RPBE run on TiTaC2 (Fd-3m) (remark: doubtful: it includes the strain energy of another functional's geometry) finished: formation energy = -0.83 eV/atom